Computed values

crystal  symmetry  functional  magnetic moment per atom [Bohr magnetons per atom]
Ba2 La2 Mg1 O12 Ti3  P1  DFT (r2SCAN)  0.0
Mg2 Se4 Sn1  Pnma  r²SCAN+rVV10  0.0
Cu1 Rb1 Te3 Zr1  P2₁/m  DFT (r2SCAN)  0.0
Ba1 Cu1 S3 Y1  Cmcm  r²SCANh  0.0
Co3 Fe2 Ga1  P3̄m1  DFT (r2SCAN)  1.7
Ba3 Mn1 O9 Sb2  C2/c  r²SCAN+U  0.0
Cs6 F16 Ni5  Cmce  DFT (r2SCAN)  0.0
B36 C1 Ca3 Si9  R3m  DFT (r2SCAN)  0.0